Simulation summary

We ran SG4 on a (100) slab of monoclinic AuIn2Pd8 [C2/m, no. 12] (thickness t = 13.4 Å) (remark: doubtful: it includes the strain energy of another functional's geometry) and found that its γ_surf is 1.66 J/m^2. We ran WC on the (110) surface of V8Al [I4/mmm] (6.3 Å film) and found that its E_vac − EF is 4.77 eV. We ran PBEsol on Ag substituting for Pt in Sc4Pt2PdCu [R-3m] (1 in 8) and found that its substitutional energy is 1.97 eV. We ran PBEsol on strontium substituting for europium in cubic EuGePt [P2_13, no. 198] (substitution level 1/8) and found that its near-Fermi-level density of states (DOS, window half-width ≈ 0.4 eV) is 2.368 states/eV per atom, its spin polarization P close to the Fermi level is 88.32 %, its total magnetization of the cell is 48.31 Bohr magnetons and its largest atomic spin magnetic moment is 6.775 Bohr magnetons. When silicon substituting for gallium (next to 1 As and 3 P) in monoclinic As3Ga6P2Sb [Pm, no. 6] (substitution level 1/12) is calculated with SOGGA (remark: doubtful: it includes the strain energy of another functional's geometry), the substitutional energy is 1.18 eV. When a (11-20) slab of rhombohedral ordered ScP0.5As0.5 [R-3m, no. 166] (thickness t = 9.4 Å) is calculated with HISS, the near-Fermi-level density of states (DOS, window half-width ≈ 0.2 eV) is 0.151 states/eV per atom. When Pb6STe2Se3 [C2/m] is calculated with r2SCAN, the formation energy referenced to the C2/m phases of Pb6STe5 and Pb6SSe5 is 3.771 meV per atom. We ran PBEsol on tetragonal NbPt3 [I4/mmm, no. 139] and found that its E_form is -0.68 eV per atom. We ran LDA on the (101) surface of Ta4IrCo [P4/mcc] (9.8 Å film) (remark: doubtful: it includes the strain energy of another functional's geometry) and found that its γ_surf is 3.27 J/m^2. When hexagonal Sn2Ta [P6_222, no. 180] is calculated with OFR2 (remark: doubtful: it includes the strain energy of another functional's geometry), the E_form is 0.09 eV per atom. When the (100) surface of CdHg3ZnTe5 [Imm2] (9.1 Å film) is calculated with PBEsol, the ionization potential is 4.96 eV. We ran revTPSS on germanium substituting for oxygen in rock-salt calcium oxide (12.5% Ge doping) and found that its total magnetization of the cell is 2 Bohr magnetons and its largest atomic spin magnetic moment is 0.707 Bohr magnetons. We ran r²SCAN+SOC on a neutral gallium-on-sulfur antisite in tetragonal GaHfS [P4/nmm, no. 129] (24-atom cell, chemical potentials of the pure elements) (remark: doubtful: it includes the strain energy of another functional's geometry) and found that its defect formation enthalpy ΔHf is 2.86 eV. When cobalt substituting for indium (site 1 of 2) in rhombohedral In3Te4 [R-3m, no. 166] (substitution level 1/12) is calculated with HISS, the near-Fermi-level density of states (DOS, window half-width ≈ 0.4 eV) is 0.249 states/eV per atom. When a neutral O interstitial in RuPd7 [Fm-3m] (32-atom cell) is calculated with HLE17, the near-Fermi-level density of states (DOS, window half-width ≈ 0.4 eV) is 1.531 states/eV per atom. We ran HSE06 on a (110) slab of tetragonal Pt2Ta [I4/mmm, no. 139] (thickness t = 4.8 Å) and found that its E_vac − EF is 4.79 eV. We ran r²SCAN+rVV10 on palladium substituting for copper in tetragonal CuSTl [P4/nmm, no. 129] (substitution level 1/8) and found that its substitutional energy is 0.20 eV. When monoclinic Br2K [C2/m, no. 12] is calculated with PBEsol, the electron effective mass is 0.78 m₀. We ran PBEsol+DMFT on trigonal Co2NiPd [P3m1, no. 156] and found that its largest paramagnetic-state d-shell local moment at long times is 1.111 Bohr magnetons, its largest instantaneous d-shell magnetic moment is 1.736 Bohr magnetons and its QP mass enhancement is 2.492. We ran HSE06 on a (11-20) slab of trigonal N2STh2 [P-3m1, no. 164] (thickness t = 12.0 Å) and found that its calculated lowest direct band-gap energy E_dir is 2.356 eV. We ran r²SCAN+SOC on a (100) slab of orthorhombic AgInSrZn2 [Imm2, no. 44] (thickness t = 4.3 Å) (remark: doubtful: it includes the strain energy of another functional's geometry) and found that its γ_surf is 0.79 J/m^2. We ran PBEsol on tetragonal Al4CoRh5 [P4/mmm, no. 123] (remark: without LO-TO splitting) and found that its highest phonon wavenumber at q = 0 (without LO–TO splitting) is 407 1/cm. We ran TASK on the (010) surface of Ag2CdSiSeTe3 [Cm] (17.5 Å film) and found that its CBM depth below vacuum is 3.81 eV. We ran optB88-vdW on Pt substituting for Cu (next to 2 Cu) in La3NiCu3 [P-1] (1 in 12) and found that its near-Fermi-level density of states (DOS, window half-width ≈ 0.4 eV) is 0.785 states/eV per atom. When silicon substituting for phosphorus in orthorhombic As2Ga4NP [Pmm2, no. 25] (substitution level 1/4) is calculated with r2SCAN, the near-Fermi-level density of states (DOS, window half-width ≈ 0.4 eV) is 0.149 states/eV per atom. When Al substituting for Ga in Ti3MoGa2 [P4/mmm] (1 in 8) is calculated with LDA (remark: doubtful: it includes the strain energy of another functional's geometry), the substitutional energy is 0.26 eV. When selenium substituting for zinc (site 1 of 8) in trigonal zinc sulfide [P3m1, no. 156] (substitution level 1/24) is calculated with PBEsol, the substitutional energy is 3.52 eV. When gold substituting for aluminum in tetragonal nickel aluminate [I4_1/amd, no. 141] (substitution level 1/8) is calculated with r²SCAN-L, the near-Fermi-level density of states (DOS, window half-width ≈ 0.4 eV) is 0.204 states/eV per atom, the spin polarization P close to the Fermi level is -64.48 %, the total magnetization of the cell is 8.002 Bohr magnetons and the largest atomic spin magnetic moment is 1.670 Bohr magnetons. We ran LDA on tetragonal ordered Hf0.5Zr0.5O2 [I4_1/a, no. 88] and found that its calculated largest energy gap near the Fermi level is 4.133 eV and its calculated energy gap between occupied and unoccupied states is 4.133 eV. When a neutral Fe vacancy in CsFe2S3 [C2/m] (24-atom cell, from the pure elements) is calculated with r2SCAN (remark: doubtful: it includes the strain energy of another functional's geometry), the defect formation enthalpy ΔHf is 2.64 eV. We ran PBEsol on rhombohedral Cu6MnNi6Sc3 [R3, no. 146] and found that its near-Fermi-level density of states (DOS, window half-width ≈ 0.4 eV) is 0.562 states/eV per atom, its spin polarization P close to the Fermi level is -6.40 %, its largest atomic spin magnetic moment is 3.285 Bohr magnetons and its formation energy referenced to the R32 phases of Sc2Ni3Cu3 and Mn2Ni3Cu3 is -5.714 meV per atom. When cadmium substituting for indium in trigonal AuBiInNi3 [P3m1, no. 156] (substitution level 1/6) is calculated with r²SCAN+rVV10, the substitutional energy is 0.26 eV.